{"formula": "Ta₂Nb₂FePt", "sg": "Cmme", "case": "superlattice, 1/1 stacking", "xc": "LDA", "DOS within ~0.4 eV of EF [states/eV per atom]": 0.989}
{"formula": "SnAu", "sg": "P6/mmm", "case": "superlattice, 4/4 stacking", "xc": "LDA", "DOS within ~0.4 eV of EF [states/eV per atom]": 0.395}
{"formula": "LaScZr₂P₄", "sg": "P2₁/m", "case": "superlattice, 2/2 stacking", "xc": "SG4", "DOS within ~0.4 eV of EF [states/eV per atom]": 0.339}
{"formula": "PdAg₄", "sg": "Immm", "xc": "r2SCAN+rVV10", "DOS within ~0.4 eV of EF [states/eV per atom]": 0.291}
{"formula": "ZrTiTe₂", "sg": "P6̄m2", "case": "superlattice, 4/4 stacking", "xc": "PBEsol", "DOS within ~0.4 eV of EF [states/eV per atom]": 0.406}
{"formula": "Hf₂Zr₂FeCoNi₂", "sg": "Amm2", "case": "superlattice, 2/2 stacking", "xc": "rMS-RPBEl", "DOS within ~0.4 eV of EF [states/eV per atom]": 0.812}
{"formula": "YCoFeGe₂", "sg": "I4̄m2", "xc": "WC", "DOS within ~0.4 eV of EF [states/eV per atom]": 0.672}
{"formula": "HfZrNb₄N₂", "sg": "P4mm", "case": "superlattice, 1/1 stacking", "xc": "r2SCAN", "DOS within ~0.4 eV of EF [states/eV per atom]": 0.776}